Simulation summary

Q: What does DFT (PBEsol) give for 6H-SiC [P63mc, #186]?
A: The computed direct band gap is 3.016 eV.
Measurements on SiC (cubic, F-43m) find a smallest direct gap of 6.0 eV (300 K).

Q: What does MS2 give for a sheet of GeBiSbTe4?
A: The computed E_gap is 0.9 eV.

Q: What does rev-vdW-DF2 give for a sheet of NaSbSeTe (-2.4% uniaxial strain along a shortest lattice vector)?
A: The E_vac − E_VBM is 4.8 eV.

Task: estimate the revTPSS result for the nickel germanide NiGe [P213, #198].
Answer: computed E_gap 0.0 eV